Calculated properties

Formula  Space group  Theory  Bulk elastic modulus [GPa]
Pd$_{3}$Se$_{2}$  Cmcm  DFT-r2SCAN  128
cubic CsHgCl3  Pm-3m  r²SCAN+rVV10  37
Y$_{3}$ScS$_{4}$  Cmmm  DFT-r2SCAN  101
CrH$_{2}$P$_{3}$O$_{10}$  P2$_{1}$/c  r²SCAN+U  38
Sr$_{2}$MgPt  R3m  r²SCAN+rVV10  25
BaNiZn$_{2}$  Cmcm  DFT-r2SCAN  50
Ba2RhIn2  C2/m  DFT-r2SCAN  32
Ti$_{8}$Si  I4/mmm  DFT-r2SCAN  121
VWAsP  Pmn2$_{1}$  DFT-r2SCAN  157
orthorhombic CoTe2  Pnnm  DFT-r2SCAN  75
Pt$_{6}$In$_{2}$BP  I4mm  DFT-r2SCAN  132
Hf3Mn2Fe7  R-3m  DFT-r2SCAN  133